Crystal, Symmetry, Theory, N(E) within ~0.2 eV of E_F [states/eV per atom], Fermi-surface average of v_F [10⁵ m/s]
ScZrPSe, R3m, LDA (VWN), 0.308, 3.163